First-principles data

Calculations on ZrPt6Si4 (P-6m2, No. 187) with r2SCAN+rVV10 (remark: doubtful: the average over energy may be far from the value at the Fermi level itself, and can even change the other way) yield a density of states within about 0.4 eV of the Fermi level of 0.319 states/eV per atom.